Calculated properties

[a collision-limit estimate on ωB97M(2)//PBE0-D3(BJ)] gas-phase reaction Rh(Me-amd)(cod) → Rh(Me-amd) + cod, Me-amd: N,N'-dimethylacetamidinato, cod: 1,5-cyclooctadiene (remark: not checked against measurements; a ground state's spin is unsure): log10 of an upper bound on the high-pressure rate constant in s⁻¹ (200 °C) = -23.0, log10 of an upper bound on the high-pressure rate constant in s⁻¹ (300 °C) = -15.3, log10 of an upper bound on the high-pressure rate constant in s⁻¹ (400 °C) = -10.0
[a collision-limit estimate on r²SCAN-D4//PBE0-D3(BJ)] gas-phase reaction ZrI3 → ZrI2 + I (remark: not checked against measurements; a ground state's spin is unsure): log10 of an upper bound on the high-pressure rate constant in s⁻¹ (200 °C) = -22.7, log10 of an upper bound on the high-pressure rate constant in s⁻¹ (300 °C) = -15.8, log10 of an upper bound on the high-pressure rate constant in s⁻¹ (400 °C) = -10.9
[a collision-limit estimate on r²SCAN-D4//PBE0-D3(BJ)] the gas-phase reaction SiCl3(NHEt) → SiCl3 + NHEt (remark: not checked against measurements): log10 of an upper bound on the high-pressure rate constant in s⁻¹ (200 °C) = -24.9, log10 of an upper bound on the high-pressure rate constant in s⁻¹ (300 °C) = -17.1, log10 of an upper bound on the high-pressure rate constant in s⁻¹ (400 °C) = -11.7
[a collision-limit estimate on PBE0-D3(BJ)] gas-phase reaction [Zn(SiMe3)2]2 → 2 Zn(SiMe3)2 (remark: not checked against measurements; the dimer is a loose pair): log10 of an upper bound on the high-pressure rate constant in s⁻¹ (200 °C) = 12.4
[a collision-limit estimate on CCSD(T)//PBE0-D3(BJ)] gas-phase reaction GeMe3(NMe2) → GeMe2(NMe2) + Me (remark: not checked against measurements): log10 of an upper bound on the high-pressure rate constant in s⁻¹ (200 °C) = -17.4, log10 of an upper bound on the high-pressure rate constant in s⁻¹ (300 °C) = -11.2, log10 of an upper bound on the high-pressure rate constant in s⁻¹ (400 °C) = -6.8
[a collision-limit estimate on ωB97M(2)//PBE0-D3(BJ)] gas-phase reaction PdMe2(tmeda) → PdMe(tmeda) + Me, tmeda: tetramethylethylenediamine (remark: not checked against measurements): log10 of an upper bound on the high-pressure rate constant in s⁻¹ (200 °C) = -10.4, log10 of an upper bound on the high-pressure rate constant in s⁻¹ (300 °C) = -5.2, log10 of an upper bound on the high-pressure rate constant in s⁻¹ (400 °C) = -1.6
[a collision-limit estimate on ωB97M(2)//PBE0-D3(BJ)] the gas-phase reaction YMe3 → YMe2 + Me (remark: not checked against measurements): log10 of an upper bound on the high-pressure rate constant in s⁻¹ (200 °C) = -12.2, log10 of an upper bound on the high-pressure rate constant in s⁻¹ (300 °C) = -7.0, log10 of an upper bound on the high-pressure rate constant in s⁻¹ (400 °C) = -3.4
[a collision-limit estimate on ωB97M(2)//PBE0-D3(BJ)] gas-phase reaction ZnCl(NSi2H6) → ZnCl + NSi2H6, NSi2H6: disilylamido (remark: not checked against measurements): log10 of an upper bound on the high-pressure rate constant in s⁻¹ (200 °C) = -23.9, log10 of an upper bound on the high-pressure rate constant in s⁻¹ (300 °C) = -16.5, log10 of an upper bound on the high-pressure rate constant in s⁻¹ (400 °C) = -11.2
[a collision-limit estimate on CCSD(T)//PBE0-D3(BJ)] the gas-phase reaction BMe2(OPh) → BMe2 + OPh (remark: not checked against measurements): log10 of an upper bound on the high-pressure rate constant in s⁻¹ (200 °C) = -35.2, log10 of an upper bound on the high-pressure rate constant in s⁻¹ (300 °C) = -25.6, log10 of an upper bound on the high-pressure rate constant in s⁻¹ (400 °C) = -18.8
[a collision-limit estimate on ωB97M(2)//PBE0-D3(BJ)] gas-phase reaction SiCl2(PMe3) → SiCl2 + PMe3 (remark: not checked against measurements): log10 of an upper bound on the high-pressure rate constant in s⁻¹ (200 °C) = 6.8, log10 of an upper bound on the high-pressure rate constant in s⁻¹ (300 °C) = 8.8, log10 of an upper bound on the high-pressure rate constant in s⁻¹ (400 °C) = 10.2
[a collision-limit estimate on PBE0-D3(BJ)] the gas-phase reaction Ru(nacnac)2 → Ru(nacnac) + nacnac, nacnac: N,N'-dimethyl-2,4-pentanediiminato (remark: not checked against measurements; a ground state's spin is unsure): log10 of an upper bound on the high-pressure rate constant in s⁻¹ (200 °C) = -23.5, log10 of an upper bound on the high-pressure rate constant in s⁻¹ (300 °C) = -15.5, log10 of an upper bound on the high-pressure rate constant in s⁻¹ (400 °C) = -9.9
[a collision-limit estimate on r²SCAN-D4//PBE0-D3(BJ)] gas-phase reaction Se(nPr)2 → Se(nPr) + nPr (remark: not checked against measurements): log10 of an upper bound on the high-pressure rate constant in s⁻¹ (200 °C) = -6.7, log10 of an upper bound on the high-pressure rate constant in s⁻¹ (300 °C) = -1.9, log10 of an upper bound on the high-pressure rate constant in s⁻¹ (400 °C) = 1.5
[a collision-limit estimate on ωB97M(2)//PBE0-D3(BJ)] gas-phase reaction Y(tfac)3 → Y(tfac)2 + tfac, tfac: trifluoroacetylacetonato (remark: not checked against measurements; the functionals disagree widely): log10 of an upper bound on the high-pressure rate constant in s⁻¹ (200 °C) = -36.8, log10 of an upper bound on the high-pressure rate constant in s⁻¹ (300 °C) = -26.7, log10 of an upper bound on the high-pressure rate constant in s⁻¹ (400 °C) = -19.6
[a collision-limit estimate on ωB97M-V//PBE0-D3(BJ)] gas-phase reaction [Nb(OEt)5]2 → 2 Nb(OEt)5 (remark: not checked against measurements): log10 of an upper bound on the high-pressure rate constant in s⁻¹ (200 °C) = 5.0, log10 of an upper bound on the high-pressure rate constant in s⁻¹ (300 °C) = 7.9, log10 of an upper bound on the high-pressure rate constant in s⁻¹ (400 °C) = 10.0
[a collision-limit estimate on PBE0-D3(BJ)] gas-phase reaction BeMe2 → BeMe + Me (remark: not checked against measurements): log10 of an upper bound on the high-pressure rate constant in s⁻¹ (200 °C) = -24.0, log10 of an upper bound on the high-pressure rate constant in s⁻¹ (300 °C) = -16.8, log10 of an upper bound on the high-pressure rate constant in s⁻¹ (400 °C) = -11.7
[a collision-limit estimate on PBE0-D3(BJ)] the gas-phase reaction SnCl3(NEtMe) → SnCl2(NEtMe) + Cl (remark: not checked against measurements): log10 of an upper bound on the high-pressure rate constant in s⁻¹ (200 °C) = -17.3, log10 of an upper bound on the high-pressure rate constant in s⁻¹ (300 °C) = -11.2, log10 of an upper bound on the high-pressure rate constant in s⁻¹ (400 °C) = -6.9